1. Cu (space group Fm-3m), ordered substitutional alloy with Hf occupying 1/16 of the Cu sites, neutral Cu15Hf cell of space group Im-3m, uniaxial tension along [110], other stress components relaxed: r2SCAN transverse strain (along [001], at 1% tensile strain) -0.9 %, transverse strain (along [001], at 2.5% tensile strain) -2.4 %, transverse strain (along [001], at 3.8% tensile strain) -3.6 %, transverse strain (along [001], at 4.4% tensile strain) -4.3 %, transverse strain (along [001], at 5% tensile strain) -4.9 %, transverse strain (along [001], at 5.5% tensile strain) -5.6 %
2. Ru (space group P63/mmc), ordered alloy with Sc on 1 of 16 Ru sites, neutral Ru15Sc cell of symmetry P-6m2, in tension along [0001], other stresses relaxed: r2SCAN (remark: run without spin, though a magnetic state lies lower at the highest stress) transverse strain (perpendicular to the load and to [2-1-10], at 15% tensile strain) -2.8 %, transverse strain (perpendicular to the load and to [2-1-10], at 17.5% tensile strain) -3.2 %